Crystal; Symmetry; Case; Method; Result
ordered Sn0.5Si0.5C3; P3m1; -; HSE06 hybrid DFT; "electronic density of states near the Fermi level (within about 0.2 eV) 0.120 states/eV per atom; isotropic shear modulus μ (Hill approximation) 132.5 GPa; isotropic Young's modulus in the Voigt–Reuss–Hill (VRH) scheme 330.8 GPa; elastic tensor component C11 370.9 GPa; elastic tensor component C12 101.8 GPa; elastic tensor component C13 104.7 GPa"
Lu2Sn2O7; Fd-3m; -; r²SCAN+D3(BJ)-ATM; static k value 20.1
orthorhombic YInO3; -; +2.25% shear strain between [001] and [010]; r2SCAN meta-GGA; "total energy per atom referenced to zero strain 1.049 meV/atom; τ_shear 1.160 GPa"
Mg2ZnO3; Immm; +1.6% uniaxial strain along [001]; HSE06 hybrid DFT; computed energy band gap 4.62 eV